First-principles data

CaKP3O9 (Pnma, #62) by r²SCAN+SOC → r2SCAN band gap with spin-orbit coupling 6.10 eV
C10H18AgN3O6 (P-1, #2) by r²SCAN+SOC → r2SCAN band gap with spin-orbit coupling 1.03 eV
Na2LiLaBr6 (R3) by r²SCAN+SOC → r2SCAN band gap with spin-orbit coupling 4.23 eV
magnesium zinc tungsten nitride MgZnW2N4 (P-3m1, #164) by r²SCAN+SOC → r2SCAN band gap with spin-orbit coupling 0.93 eV
Al2Cu2Te3Se (C2, #5) by r²SCAN+SOC → r2SCAN band gap with spin-orbit coupling 1.35 eV
gold indium telluride AuInTe2 (I-42m, #121) by r²SCAN+SOC → r2SCAN band gap with spin-orbit coupling 1.35 eV
La2O4 (Amm2, #38) by r²SCAN+SOC → r2SCAN band gap with spin-orbit coupling 2.83 eV
AlCuGe2S6 (C2/c, #15) by r²SCAN+SOC → r2SCAN band gap with spin-orbit coupling 1.60 eV
Rb3Fr2AtO6 (C2/m, #12) by r²SCAN+SOC → r2SCAN band gap with spin-orbit coupling 1.49 eV
C26H38N2 (P-1, #2) by r²SCAN+SOC → r2SCAN band gap with spin-orbit coupling 4.01 eV
AlAs3S5Cl4 (P2_1/m, #11) by r²SCAN+SOC → r2SCAN band gap with spin-orbit coupling 2.44 eV
NaNb3Te4O16 (P21/m) by r²SCAN+SOC → r2SCAN band gap with spin-orbit coupling 2.43 eV